Within PBEsol, In$_{2}$AlP$_{2}$As (Cm, No. 8) (+1% uniaxial strain along [010]) is found to have a lattice constant a of 13.59 angstrom, a lattice parameter b of 4.141 angstrom, a c-axis length of 5.769 angstrom, a ρ of 4.440 g/cc, a mean nearest-neighbour distance of 2.447 angstrom and a shortest Al–neighbor distance in the first coordination shell of 2.360 angstrom.
Within PBEsol, Mn$_{2}$AlAs$_{3}$ (P-6m2, No. 187) (at 3 GPa) is found to have a lattice constant a of 3.713 angstrom, a c-axis length of 8.013 angstrom, a ρ of 6.276 g/cc, a mean nearest-neighbour distance of 2.489 angstrom, a shortest Mn–neighbor distance in the first coordination shell of 2.449 angstrom and a longest center-to-vertex distance in the Mn coordination polyhedron of 2.715 angstrom.
CoNiAl$_{2}$ (Pm, No. 6) (-0.8% biaxial strain in the (001) plane) was studied in PBEsol, where its lattice constant a equals 4.276 angstrom, its lattice parameter b equals 2.744 angstrom, its c-axis length equals 8.128 angstrom, its ρ equals 5.994 g/cc, its mean nearest-neighbour distance equals 2.414 angstrom and its shortest Co–neighbor distance in the first coordination shell equals 2.354 angstrom.
Fe3Rh3AsP2 (Pm) (+0.75% uniaxial strain along [010]) was studied in PBE, where its lattice constant a equals 6.070 angstrom, its lattice parameter b equals 3.572 angstrom, its c-axis length equals 6.101 angstrom, its ρ equals 8.657 g/cc, its mean nearest-neighbour distance equals 2.342 angstrom and its shortest As–neighbor distance in the first coordination shell equals 2.310 angstrom.
KFeSe$_{2}$ (C2/c, No. 15) was studied in PBEsol, where its lattice constant a equals 7.114 angstrom, its lattice parameter b equals 11.52 angstrom, its c-axis length equals 5.422 angstrom, its ρ equals 4.097 g/cc, its mean nearest-neighbour distance equals 2.565 angstrom and its β (conventional cell) equals 112.7 °.
Within PBEsol, Ba2TiZrO6 (P4/mmm) (at 4.5 GPa) is found to have a lattice constant a of 4.062 angstrom, a c-axis length of 8.064 angstrom, a ρ of 6.360 g/cc, a mean nearest-neighbour distance of 2.156 angstrom, a shortest Zr–neighbor distance in the first coordination shell of 2.031 angstrom and a longest center-to-vertex distance in the Zr coordination polyhedron of 2.102 angstrom.
Within PBEsol, L11 PtCu (R-3m) (at 3 GPa) is found to have a lattice constant a of 2.685 angstrom, a c-axis length of 12.71 angstrom, a ρ of 16.23 g/cc, a mean nearest-neighbour distance of 2.625 angstrom, a shortest Pt–neighbor distance in the first coordination shell of 2.625 angstrom and a longest center-to-vertex distance in the Pt coordination polyhedron of 2.685 angstrom. Measurements on PtCu (hongshiite, R-3m) at ambient pressure find a density of 15.63 g/cm³. Measurements on PtCu (L1_1 (rhombohedral, ordered), R-3m) at ambient pressure find a = 2.7, c = 12.9 Å.
MnCoTe$_{2}$S$_{2}$ (Pm, No. 6) (+3.6% biaxial strain in the (001) plane) was studied in PBE (remark: doubtful), where its lattice constant a equals 5.248 angstrom, its lattice parameter b equals 3.805 angstrom, its c-axis length equals 5.959 angstrom, its ρ equals 6.046 g/cc, its mean nearest-neighbour distance equals 2.399 angstrom and its shortest S–neighbor distance in the first coordination shell equals 2.297 angstrom.